Simulation summary

r²SCAN run on CaAg4Au (space group F-43m) finished: 450 nm reflectance = 57 %, 550 nm reflectance = 67 %, 633 nm reflectance = 74 %, 650 nm reflectance = 75 %
r²SCAN run on C2 Cr4 Ge1 In1 (space group P-6m2) finished: unscreened Drude ħω_p = 3.24 eV, minimum unscreened ħω_p over polarizations = 1.57 eV, lowest plasmon energy = 13.25 eV, solar absorptance αs (opaque) = 47 %, luminous transmittance of a 10 nm thick film = 21 %, bandwidth of hyperbolic dispersion = 0.00 eV
r²SCAN+rVV10 run on C4H3BrClN3 (space group P2_1/c) finished: Bader partial charge averaged over C sites = 0.77 e, Bader partial charge averaged over H sites = 0.37 e, Bader partial charge averaged over N sites = -1.30 e, Bader partial charge averaged over Br sites = -0.03 e, Bader partial charge averaged over Cl sites = -0.24 e
r²SCAN run on Co1 Ni1 Zn2 (space group P4/mmm) finished: unscreened Drude ħω_p = 5.72 eV, minimum unscreened ħω_p over polarizations = 5.27 eV, lowest plasmon energy = 14.92 eV, quasi-static Q_LSPR (−ε1/ε2) at 633 nm = 0.23, solar absorptance αs (opaque) = 40 %, luminous transmittance of a 10 nm thick film = 31 %
r²SCAN run on Ag1 Hf2 Ti1 (space group P4/mmm) finished: principal component of the electric field gradient at the hafnium site = 3.08 ×10²¹ V/m², quadrupole asymmetry parameter for hafnium = 0.00, Hf NQCC (absolute value) = 251 MHz, highest Hf NQR frequency = 53.8 MHz, principal component of the electric field gradient at the titanium site = 0.32 ×10²¹ V/m², quadrupole asymmetry parameter for titanium = 0.00
r²SCAN run on Fe1 Ni1 Pd1 (space group I4mm) finished: ρλ along the worst axis = 15.0 ×10⁻¹⁶ Ω m², transport spin polarization = 41 %
r²SCAN run on Fe1 In3 Y2 (space group P6_3/mmc) finished: cell volume per atom = 23.0 Å³/atom
r²SCAN run on Mg8RuSn2 (space group Immm) finished: 450 nm reflectance = 63 %, 550 nm reflectance = 63 %, 633 nm reflectance = 58 %, 650 nm reflectance = 57 %
r²SCAN shifted to the HSE06 gap + SOC run on CsAu3Te2 (space group P-3m1) finished: calculated E_onset − Eg = 0.20 eV, photon energy at which the direct absorption coefficient reaches 10 μm⁻¹ = 2.78 eV, direct absorption coefficient at 589 nm = 0.00 per μm, ideal solar cell efficiency for a 0.5 μm thick absorber with direct absorption only = 12.3 %
r²SCAN run on RuZn2Al (space group Immm) finished: bandwidth of hyperbolic dispersion = 0.23 eV, ⟨ε2^inter⟩ (800–2500 nm) = 7.8
r²SCAN run on Ga4 Ni2 Y3 (space group C2/m) finished: calculated energy gap = 0.00 eV
r²SCAN run on Al1 Ti1 Zn1 (space group Imma) finished: Zn NQCC (absolute value) = 3.66 MHz, highest Zn NQR frequency = 1.04 MHz, principal component of the electric field gradient at the aluminum site = 0.88 ×10²¹ V/m², quadrupole asymmetry parameter for aluminum = 0.04, Al NQCC (absolute value) = 3.14 MHz, highest Al NQR frequency = 0.941 MHz
r²SCAN+rVV10 run on Ag1 Ca3 P1 (space group Pnma) finished: ρλ along the worst axis = 41.9 ×10⁻¹⁶ Ω m²
HSE06 run on Cl6 Cr1 K1 Sr1 (space group P-31c) finished: calculated energy gap = 4.31 eV
r²SCAN run on Ca1 Ni10 Ta1 (space group Pmmm) finished: E_f = -0.05 eV per atom
r²SCAN run on Pd1 Zn1 Zr2 (space group P4/mmm) finished: ratio of absorption cross-section to particle volume for a small sphere suspended in water at wavelengths of 400 to 700 nm = 20 μm²/μm³, ratio of absorption cross-section to particle volume for a small sphere suspended in water at wavelengths of 700 to 1350 nm = 4.9 μm²/μm³
r²SCAN+U shifted to the HSE06 gap run on vanadium(II) phosphate (space group P-1) finished: RI at 589 nm (50° from the c axis) = 1.78, refractive index at 589 nm for light polarized at 17° to b = 1.80, RI at 589 nm (42° from the c axis) = 1.81
r²SCAN run on C1 Ni1 Y1 (space group P4_2/mmc) finished: ρλ along the worst axis = 150 ×10⁻¹⁶ Ω m²
r²SCAN+rVV10 run on Na2 S6 Sr3 Th1 (space group C2/m) finished: E_f = -2.19 eV per atom
r²SCAN+U run on Na1 O2 Pu1 (space group C2/c) finished: E_above_hull = 0.0 meV atom⁻¹, mass density = 8.23 g/cm^3
r²SCAN run on Ga3 In1 Zn3 (space group P6_3/mmc) finished: Im ε_inter at ħω = 0.5 eV = 223, Im ε_inter at ħω = 0.75 eV = 104, Im ε_inter at ħω = 1 eV = 75, Im ε_inter at ħω = 1.25 eV = 78, Im ε_inter at ħω = 1.5 eV = 59, Im ε_inter at ħω = 2 eV = 27
r²SCAN run on SrGaH5 (space group Pnma) finished: principal component of the electric field gradient at the strontium site = 3.44 ×10²¹ V/m², quadrupole asymmetry parameter for strontium = 0.54, Sr NQCC (absolute value) = 25.4 MHz, highest Sr NQR frequency = 4.13 MHz, principal component of the electric field gradient at the gallium site = -0.97 ×10²¹ V/m², quadrupole asymmetry parameter for gallium = 0.36
r²SCAN+rVV10 run on F8 H2 K1 Rh1 (space group P-1) finished: magnetic moment per atom = 0.00 μB per atom
r²SCAN run on Li3 S6 Ti1 Y2 (space group C2/m) finished: cell volume per atom = 19.2 Å³/atom